## C6Cl4Se6Ru2 (C2/m), at 2 GPa
rVV10 results
m_e*: 0.76 m0